Compound & Space group & System & experiment & Functional & Remark & Result \\
\hline
monoclinic C3 Ti4 & C2/m, No. 12 & neutral C interstitial, +3% biaxial strain in the (10-10) plane, 28-atom supercell & - & PBEsol & - & greatest distance moved by any host atom 0.700 angstrom \\
monoclinic As3 In6 P1 Sb2 & Cm, No. 8 & Sn dopant on an In site (site 2 of 6), 1-in-12 replacement & - & r²SCAN & doubtful & substitutional energy 0.26 eV \\
KI & Pm-3m & - & KI (Fm-3m): formation enthalpy -78.88 kcal/mol (298 K) & PET-MAD-S 1.6 (machine-learned potential) & - & enthalpy of formation -1.79 eV atom⁻¹ \\
YCoGa5 & P4/mmm & Fe substituting for Co, 1 in 4 & - & PBE & - & lattice constant a 4.228 angstrom; c-axis lattice parameter 6.854 angstrom; avg. dopant–NN distance (8 neighbors) 2.471 angstrom; volumetric strain based on volume per atom 0.112 % \\
trigonal Pb3 S2 Se1 & P-3m1, No. 164 & - & - & LAK & doubtful & hole effective mass (harmonic mean over directions) 0.150 m_0 \\
(001)-oriented scheelite-type SrMoO4 surface & I41/a, No. 88 & slab thickness = 9.1 Å & - & r²SCAN & - & specific surface energy 0.52 J m⁻² \\
(010)-oriented monoclinic C1 N1 Nb4 surface & P21/m, No. 11 & slab thickness = 6.2 Å & - & r²SCAN & - & specific surface energy 3.01 J m⁻² \\
(110)-oriented rutile GeO2 surface & P42/mnm, No. 136 & slab thickness = 12.7 Å & - & PBE & - & ionization potential 7.87 eV \\
(110)-oriented tetragonal In1 N2 Sc1 surface & P4/mmm, No. 123 & slab thickness = 11.3 Å & - & HSE06 & - & calculated E_gap 1.03 eV \\
(100)-oriented tetragonal Nb1 P1 surface & I41md, No. 109 & slab thickness = 10.0 Å & - & PBE & doubtful: it includes the strain energy of another functional's geometry & specific surface energy 2.64 J m⁻² \\
cubic Hg1 Te1 & F-43m, No. 216 & - & longitudinal speed of sound 2.76 km/s (298 K), Debye temperature 147.5 K & AM05 & doubtful & polycrystalline longitudinal sound velocity 2.629 km s⁻¹; transverse wave speed cT in a polycrystalline solid 1.196 km s⁻¹; θD from elastic constants 122.6 K \\
rhombohedral Al3 Ga1 O6 & R3, No. 146 & neutral O interstitial, 40-atom supercell, elemental reference states & - & LDA & doubtful: it includes the strain energy of another functional's geometry & formation energy E_f 2.94 eV \\
LaScTaNbO8 & Cm & - & - & SevenNet-l3i5 (machine-learned potential) & - & θD from elastic constants 366.3 K \\
monoclinic As1 Nb4 P5 Ta2 & Cm, No. 8 & neutral vacancy on the P sublattice (site 2 of 5), 36-atom supercell, elemental reference states & - & PET-OMat-S (machine-learned potential) & - & formation energy E_f 4.13 eV \\
monoclinic Cd2 Mg1 O6 Zn3 & Cm, No. 8 & - & - & SevenNet-0 (machine-learned potential) & - & atomic volume 13.8 Å³/atom \\
rhombohedral Cd1 Li1 & R-3m, No. 166 & In dopant on a Cd site, with 12.5% indium & - & PBEsol & - & lattice constant a 3.028 angstrom; c-axis lattice parameter 14.36 angstrom; avg. dopant–NN distance (12 neighbors) 3.000 angstrom; volumetric strain based on volume per atom 1.788 % \\
Al5GaN6 & C2/m & - & - & PET-OMAD-S (machine-learned potential) & - & compression modulus 256 GPa \\
monoclinic Ge1 Se1 Sn1 Te1 & Pm, No. 6 & - & - & r2SCAN+rVV10 & - & hole effective mass (harmonic mean over directions) 0.263 m_0 \\
CsCl-type RbI & Pm-3m & (110) surface, 18.5 Å film & - & PBEsol & - & average nearest-neighbour interatomic distance 3.743 angstrom; film thickness t from the outermost nuclear positions 15.45 angstrom; minimum interatomic distance 3.699 angstrom \\
trigonal Mn2 Sb1 Te5 V1 & P3m1, No. 156 & 2D slab, 1 layer thick & - & PBE+D3(BJ) & doubtful & vacuum work function 4.98 eV \\
trigonal C2 N1 Zr3 & P-31m, No. 162 & O dopant on a C site (site 1 of 3), 1-in-12 replacement & - & PBEsol & - & density of states N(E) averaged over approximately EF ± 0.4 eV 0.325 states/eV per atom \\
galena (PbS) & Fm-3m & - & band gap 0.4 eV (galena) & rSCAN & - & calculated E_gap 0.75 eV \\
monoclinic Bi1 In1 Se3 & P21/m, No. 11 & - & - & PBE+D3(BJ) & - & mean interlayer d-spacing 9.328 angstrom \\
As1 Ga1 & - & (10-10)-cut slab, around 10 Å in thickness & - & r²SCAN & - & ionization potential 5.12 eV \\
(110)-oriented tetragonal Mg1 O2 Zn1 surface & P4/mmm, No. 123 & slab thickness = 10.7 Å & - & PBEsol & doubtful: it includes the strain energy of another functional's geometry & specific surface energy 0.93 J m⁻² \\
orthorhombic Cd1 Mg1 O4 Zn2 & Amm2, No. 38 & - & - & SevenNet-l3i5 (machine-learned potential) & - & transverse wave speed cT in a polycrystalline solid 2.369 km s⁻¹; θD from elastic constants 329.8 K \\
(100)-oriented orthorhombic O4 Ta1 W1 surface & Cmmm, No. 65 & slab thickness = 10.5 Å & - & PBE & - & specific surface energy 1.39 J m⁻² \\
triclinic C1 Si3 & P-1, No. 2 & As dopant on a C site, 1-in-8 replacement & - & optB88-vdW & - & density of states N(E) averaged over approximately EF ± 0.4 eV 0.149 states/eV per atom \\
monoclinic Al3 Ga3 N4 P2 & Cm, No. 8 & Sb dopant on a P site (next to 3 Al and 1 Ga), 1-in-6 replacement & - & PBEsol & - & lattice constant a 5.848 angstrom; b-axis lattice constant 10.26 angstrom; c-axis lattice parameter 5.476 angstrom; avg. dopant–NN distance (4 neighbors) 2.533 angstrom; volumetric strain based on volume per atom 2.054 % \\
tetragonal B5 C1 La1 & P4mm, No. 99 & neutral vacancy on the C sublattice, 56-atom supercell, elemental reference states & - & PBE & - & formation energy E_f 0.46 eV \\
rhombohedral Ba1 Mo1 O8 Sr2 Ti1 & R3m, No. 160 & - & - & PBE & - & atomic volume 16.4 Å³/atom \\
monoclinic Ge1 Si3 W2 & Pm, No. 6 & neutral Si on the W site (next to 2 Ge and 8 Si), 24-atom supercell, elemental reference states & - & SevenNet-l3i5 (machine-learned potential) & - & formation energy E_f 3.54 eV \\